Computed values

BEEF-vdW on rescaled rev-vdW-DF2 geometries predicts that substitutional Zn on one Al site 2.9 Å below the Al-terminated NiAl(100) surface (remark: the same calculation in rev-vdW-DF2 missed its lab check on pure metals) has a segregation energy relative to the equivalent site 5.7 Å below the surface (negative if this site is favored) of -0.10 eV.